Simulation summary

At the RPBE//rev-vdW-DF2 level, the elementary step RhCl(CO)* → RhCl* + CO* on Rh(111) at an N precoverage of 6.0 nm⁻² (supercell area of 1.01 nm²) (remark: the layer has a lower arrangement that the search missed; the barrier may be too high, as the path starts above the reactants' lowest state; the layer rearranges into a higher form than its reference, and a lower one may exist) shows an intrinsic activation energy of the surface step, from the adsorbed reactant of 1.04 eV, a reverse activation barrier from the separately adsorbed products of 0.90 eV and a change in apparent activation energy relative to the clean surface, both measured from the gas phase of 1.10 eV.

At the optB88-vdW//rev-vdW-DF2 level, SiH3OH(ads) → SiH3(ads) + OH(ads) on W(110) (remark: the same calculation in rev-vdW-DF2 missed its lab check; it probably has a faster way to split) shows an intrinsic activation energy of the surface step, from the adsorbed reactant of 0.51 eV and a TS energy vs. gas-phase reactant of -2.09 eV.

According to rev-vdW-DF2, the bond-breaking step that turns adsorbed Al(C2H5)I2 into adsorbed Al(C2H5)I plus iodine adatom on Al/Sc-terminated Al3Sc(111) (remark: this method missed its lab check) has an intrinsic activation energy of the surface step, from the adsorbed reactant of 0.14 eV and a TS energy vs. gas-phase reactant of -2.22 eV.

According to optB88-vdW//rev-vdW-DF2, the reaction C2H6* → 2 CH3* on Mo/N-terminated β-Mo2N(001) (remark: the same calculation in rev-vdW-DF2 missed its lab check) has an intrinsic activation energy of the surface step, from the adsorbed reactant of 2.39 eV and a TS energy vs. gas-phase reactant of 2.01 eV.